Simulation summary

Zn2AgSc [F-43m] / PBEsol / elastic constant C44 52.26 GPa / Poisson's ratio ν_H in the Hill approximation 0.366
Al3Co2Mn [P4/mmm] / PET-OMat-S (machine-learned potential) / elastic constant C44 136.8 GPa / Poisson's ratio ν_H in the Hill approximation 0.262 / longitudinal wave velocity of the polycrystalline aggregate 6.896 km/s / speed of sound (shear waves, polycrystal) 3.915 km/s / elastic-constant Debye temperature T_D 565.1 K
ZnAg4Ca5 [P4/mmm] / MACE-MPA-0 (machine-learned potential) / elastic constant C44 20.90 GPa / Poisson's ratio ν_H in the Hill approximation 0.254 / longitudinal wave velocity of the polycrystalline aggregate 3.530 km/s / speed of sound (shear waves, polycrystal) 2.026 km/s / elastic-constant Debye temperature T_D 227.1 K
Cu2NaKTe2 [P-3m1] / MACE-MPA-0 (machine-learned potential) / elastic constant C44 8.77 GPa / Poisson's ratio ν_H in the Hill approximation 0.268 / longitudinal wave velocity of the polycrystalline aggregate 3.336 km/s / speed of sound (shear waves, polycrystal) 1.877 km/s / elastic-constant Debye temperature T_D 206.1 K
Ga2Au2Sb [P6_3/mmc] / PET-OMat-S (machine-learned potential) / elastic constant C44 16.71 GPa / Poisson's ratio ν_H in the Hill approximation 0.397 / longitudinal wave velocity of the polycrystalline aggregate 3.085 km/s / speed of sound (shear waves, polycrystal) 1.275 km/s / elastic-constant Debye temperature T_D 154.2 K
ScYCSe [R3m] / PET-OMat-S (machine-learned potential) / elastic constant C44 56.90 GPa / Poisson's ratio ν_H in the Hill approximation 0.226 / longitudinal wave velocity of the polycrystalline aggregate 6.105 km/s / speed of sound (shear waves, polycrystal) 3.633 km/s / elastic-constant Debye temperature T_D 453.9 K
Te2As2Se [R-3m] / PET-MAD-S 1.6+D3(BJ) (machine-learned potential) / elastic constant C44 16.32 GPa / Poisson's ratio ν_H in the Hill approximation 0.249
AuSc2Mg [P4/mmm] / PET-MAD-S 1.6 (machine-learned potential) / elastic constant C44 63.33 GPa / Poisson's ratio ν_H in the Hill approximation 0.281
TiVAs [P4/nmm] / MACE-MPA-0 (machine-learned potential) (remark: doubtful: the cell is unstable against strain in DFT) / elastic constant C44 72.54 GPa / Poisson's ratio ν_H in the Hill approximation 0.327
EuZnSbF [P4/nmm] / SevenNet-0 (machine-learned potential) / elastic constant C44 13.02 GPa / Poisson's ratio ν_H in the Hill approximation 0.362 / longitudinal wave velocity of the polycrystalline aggregate 3.216 km/s / speed of sound (shear waves, polycrystal) 1.494 km/s / elastic-constant Debye temperature T_D 180.1 K
Sb2ScAlO6 [R3m] / HSE06 / elastic constant C44 26.30 GPa / formation energy referenced to the R3m phases of SbAlO3 and SbScO3 16.62 meV per atom / Poisson's ratio ν_H in the Hill approximation 0.310 / longitudinal wave velocity of the polycrystalline aggregate 5.436 km/s / speed of sound (shear waves, polycrystal) 2.855 km/s / elastic-constant Debye temperature T_D 403.9 K
CrLiRb2I6 [P-3m1] / PET-OMat-S (machine-learned potential) / elastic constant C44 0.56 GPa / Poisson's ratio ν_H in the Hill approximation 0.345
Zn2PAt [I-42d] / PET-MAD-S 1.6 (machine-learned potential) / elastic constant C44 26.08 GPa / Poisson's ratio ν_H in the Hill approximation 0.301 / longitudinal wave velocity of the polycrystalline aggregate 3.450 km/s / speed of sound (shear waves, polycrystal) 1.840 km/s / elastic-constant Debye temperature T_D 205.0 K
La4CoTe2 [I4/mmm] / PET-OMat-S (machine-learned potential) / elastic constant C44 6.59 GPa / Poisson's ratio ν_H in the Hill approximation 0.361 / longitudinal wave velocity of the polycrystalline aggregate 3.033 km/s / speed of sound (shear waves, polycrystal) 1.414 km/s / elastic-constant Debye temperature T_D 150.9 K
ordered Ga0.8Al0.2Sb [I-4m2] / PET-OMAD-S (machine-learned potential) / elastic constant C44 35.61 GPa / Poisson's ratio ν_H in the Hill approximation 0.265 / hardness (Vickers, empirical estimate) 4.058 GPa / longitudinal wave velocity of the polycrystalline aggregate 3.983 km/s / speed of sound (shear waves, polycrystal) 2.251 km/s / elastic-constant Debye temperature T_D 243.6 K
IrCo11 [P-6m2] / MACE-MPA-0 (machine-learned potential) / elastic constant C44 77.73 GPa / Poisson's ratio ν_H in the Hill approximation 0.298
AlNi5 [P-62m] / EAM (force field) / elastic constant C44 56.62 GPa / Poisson's ratio ν_H in the Hill approximation 0.326 / longitudinal wave velocity of the polycrystalline aggregate 5.591 km/s / speed of sound (shear waves, polycrystal) 2.840 km/s / elastic-constant Debye temperature T_D 426.9 K
Al4NiPtIr2 [P4mm] / MACE-MPA-0 (machine-learned potential) / elastic constant C44 104.1 GPa / Poisson's ratio ν_H in the Hill approximation 0.355 / longitudinal wave velocity of the polycrystalline aggregate 5.214 km/s / speed of sound (shear waves, polycrystal) 2.473 km/s / elastic-constant Debye temperature T_D 348.2 K
PdTi2Si2 [P4/mbm] / MACE-MPA-0 (machine-learned potential) / elastic constant C44 104.0 GPa / Poisson's ratio ν_H in the Hill approximation 0.292 / longitudinal wave velocity of the polycrystalline aggregate 6.454 km/s / speed of sound (shear waves, polycrystal) 3.496 km/s / elastic-constant Debye temperature T_D 472.5 K
NbSe2H [R3m] / rVV10 / elastic constant C44 12.29 GPa / Poisson's ratio ν_H in the Hill approximation 0.257
CuPt8 [I4/mmm] / PET-OMat-S (machine-learned potential) / elastic constant C44 78.95 GPa / Poisson's ratio ν_H in the Hill approximation 0.385
ScPd6Sn2 [P-62m] / SevenNet-0 (machine-learned potential) / elastic constant C44 19.10 GPa / Poisson's ratio ν_H in the Hill approximation 0.419 / longitudinal wave velocity of the polycrystalline aggregate 4.029 km/s / speed of sound (shear waves, polycrystal) 1.508 km/s / elastic-constant Debye temperature T_D 197.6 K
SrMg2Ag4 [I4/mmm] / PBEsol / elastic constant C44 17.59 GPa / Poisson's ratio ν_H in the Hill approximation 0.325 / longitudinal wave velocity of the polycrystalline aggregate 3.761 km/s / speed of sound (shear waves, polycrystal) 1.916 km/s / elastic-constant Debye temperature T_D 233.1 K
AgSr2SbO6 [I4/m] / r2SCAN / elastic constant C44 2.53 GPa / Poisson's ratio ν_H in the Hill approximation 0.409
ZrTaIr2 [P4/mmm] / PET-OMAD-S (machine-learned potential) / elastic constant C44 76.62 GPa / Poisson's ratio ν_H in the Hill approximation 0.348 / longitudinal wave velocity of the polycrystalline aggregate 4.396 km/s / speed of sound (shear waves, polycrystal) 2.121 km/s / elastic-constant Debye temperature T_D 279.5 K
Zn4CuPd3Sr2 [P-4m2] / PET-MAD-S 1.6 (machine-learned potential) / elastic constant C44 17.22 GPa / Poisson's ratio ν_H in the Hill approximation 0.393
Zn3Cd2S2Te3 [R3m] / PBEsol / elastic constant C44 17.74 GPa / Poisson's ratio ν_H in the Hill approximation 0.330 / longitudinal wave velocity of the polycrystalline aggregate 3.825 km/s / speed of sound (shear waves, polycrystal) 1.926 km/s / elastic-constant Debye temperature T_D 215.5 K
Zn2Cd3S2Te3 [R3m] / Stillinger-Weber (force field) / elastic constant C44 22.66 GPa / Poisson's ratio ν_H in the Hill approximation 0.317 / longitudinal wave velocity of the polycrystalline aggregate 4.025 km/s / speed of sound (shear waves, polycrystal) 2.085 km/s / elastic-constant Debye temperature T_D 230.1 K
CsKOs2F12 [R-3m] / SevenNet-0 (machine-learned potential) / elastic constant C44 5.23 GPa / max. Γ phonon freq. (computed cell) 616.2 cm^-1 / formation energy referenced to the R-3m phases of CsOsF6 and KOsF6 -0.336 meV per atom / Poisson's ratio ν_H in the Hill approximation 0.328 / longitudinal wave velocity of the polycrystalline aggregate 2.366 km/s / speed of sound (shear waves, polycrystal) 1.198 km/s
Cu4Ni [I4/m] / PET-OMat-S (machine-learned potential) / elastic constant C44 87.13 GPa / Poisson's ratio ν_H in the Hill approximation 0.335 / longitudinal wave velocity of the polycrystalline aggregate 5.095 km/s / speed of sound (shear waves, polycrystal) 2.539 km/s / elastic-constant Debye temperature T_D 375.4 K
Sr4S3 [R-3m] / PET-MAD-S 1.6 (machine-learned potential) / elastic constant C44 19.29 GPa / Poisson's ratio ν_H in the Hill approximation 0.246 / longitudinal wave velocity of the polycrystalline aggregate 4.464 km/s / speed of sound (shear waves, polycrystal) 2.592 km/s / elastic-constant Debye temperature T_D 270.2 K
scheelite-type VYO4 / PBEsol / elastic constant C44 58.42 GPa / Poisson's ratio ν_H in the Hill approximation 0.326 / longitudinal wave velocity of the polycrystalline aggregate 6.957 km/s / speed of sound (shear waves, polycrystal) 3.537 km/s / elastic-constant Debye temperature T_D 520.9 K; vs experimental value: VYO4 (I41/amd): Poisson's ratio = 0.33 (single crystal, Nd-doped)